We ran LAK on r2SCAN geometries on an O vacancy (charge +1; the missing O was bonded to 2 In and 1 Ga; nearest metals Ga at 2.0 Å, In at 2.3 Å, In at 2.6 Å, Zn at 2.8 Å and In at 3.1 Å) in amorphous InGaZnO4 generated with a cooling rate of 270 K/ps (remark: not checked against measurements; a learned potential made the glass; this form is never the stable one in HSE06) and found that its second-moment width √M2 of the full In, Ga and H ESR hyperfine envelope is 105.3 mT, its RMS field spread σB of the whole In, Ga and H EPR hyperfine pattern about its center of gravity (largest single-nucleus contribution excluded) is 42.4 mT and its PR_spin (fraction of cell, ≈170 atoms) is 0.085.